Computed values

orthorhombic CrTmO₃ in Pnma, #62, U: 5, valence: 3 by r2SCAN+U, with Tm³⁺ and U = 5 eV => highest filled 4f level in r2SCAN+U -3.3 eV, energy position of the first unoccupied 4f state from r²SCAN+U 3.0 eV